DFT results

Compound; Symmetry; Case; Theory; Theoretical band gap [eV]
La2Ni2AsP; P-6m2; (11-20) surface, 6.1 Å film; HSE06; 0.5